First-principles data

Q: What does r²SCAN give for an O atom (bonded to 3 In; 3.17 Å from the defect) at an O vacancy holding one H (charge -1; as H on metal; the missing O was bonded to 2 In and 1 Zn; nearest metals Zn at 1.7 Å, In at 1.7 Å, In at 2.3 Å, Zn at 3.2 Å and In at 3.3 Å) in amorphous InGaZnO4 with a low mass density of 5.53 g cm⁻³ (remark: such values missed their lab check; a learned potential made the glass; metals trap two of the electrons, and in HSE06 such forms are almost never as stable as charge +1)?
A: The quadrupole coupling C_Q of ¹⁷O is 3.91 MHz and the field-gradient asymmetry η is 0.79.